formula & case & theory & remark & result \\
\hline
the reaction Co(acac)3(g) + 1/3 Si3H8(g) → CoSi(s) + 9/4 CH3CHCHC(CH3)O(g) + 15/4 CO(g) + 17/6 H2(g) & acac: acetylacetonate & RPBE//rev-vdW-DF2 & this method missed its lab check, putting depositions too far uphill & electronic energy change of the reaction, ΔE 3.29 eV; reaction free energy ΔG(T = 200 °C, p$_i$ = 1 bar for each gas) -2.99 eV; reaction free energy ΔG(T = 300 °C, p$_i$ = 1 bar for each gas) -4.13 eV; reaction free energy ΔG(T = 400 °C, p$_i$ = 1 bar for each gas) -5.27 eV \\
a single Au adatom on Si(100)-(2×1), with one Cl on each dimer atom & - & transition-state theory on HSE06//r2SCAN+rVV10 with r2SCAN+rVV10's prefactor & the same calculation in r2SCAN+rVV10 missed its lab check on barriers; it lies within the top layers, so is no ordinary adatom & jump rate per path along the easiest diffusion direction at 25 °C 3e+10 s⁻¹ \\
gas-phase dissociative electron attachment e⁻ + Ga(MeCp)Me → Ga(MeCp) + CH3⁻ & - & PBE0-D3(BJ)//ωB97X-D3(BJ) & not checked against measurements & minimum energy thermochemically required for the reaction at 0 K 0.42 eV \\
[Ru(H$_2$PO$_4$)(H$_2$O)$_5$]²⁺ + H$_2$PO$_4$⁻ = [Ru(H$_2$PO$_4$)$_2$(H$_2$O)$_4$]⁺ + H$_2$O (aqueous) & ligand, in any protonation state: phosphate & ωB97M-V/C-PCM//B3LYP-D4 with no outer waters & the same calculation in ωB97M-V/SMD missed its lab check & common logarithm of the equilibrium binding constant at 25 °C 17.7 \\
atomic O adsorbed on bare C54-TiSi2(001) & coverage of 0.64 nm⁻² & r2SCAN+rVV10 & the thin slab distorts; the surface is metastable, as it has a lower form & adsorbate net charge from Bader analysis -1.47 e; adsorption-induced work function change 0.17 eV; adsorbate magnetic moment, Hirshfeld spin analysis, magnitude 0.00 Bohr magnetons \\
a vacancy of O beside a vacancy of O in the same plane in free-standing monolayer SnO & - & r2SCAN+rVV10 + SOC & such values missed their lab check & (-/2-) CTL above the VBM 3.01 eV; (-/2-) CTL below the CBM 0.39 eV; ε(-1/-2) − E$_{vac}$ -2.85 eV \\
w-aluminum nitride & arsenic-on-aluminum substitution (AsAl), zero net charge & DFT-HSE06 & - & on-site force constant of As along the softest direction 17.9 eV/Å²; intermediate principal value of the onsite force-constant tensor Φ$_{ii}$ of the arsenic atom 17.9 eV/Å²; on-site force constant of As along the stiffest direction 22.1 eV/Å² \\
interstitial H near the interface of Hf0.5Zr0.5O2/SiO2 on Si(001) & 1.0 Å into the Si from interface 1, the upper (001) face of Si against SiO2, bonded to 2 Si at charge +1, bonded to 1 Si at charge -1, Fermi level at the VBM of Si, against H2 molecules & DFT-r2SCAN & one site in one model; a lower state of another sort isn't counted; not checked against measurements & E$_{form}$(q = 0) 1.51 eV \\